DFT results

an optimally tuned hybrid (PBE-based) predicts that triclinic Ti3PbCa4O12 in P-1 has a tuned share of exact exchange at short range of 22.7 % and a spread of the Wannier function that it's tuned on of 1.19 Å².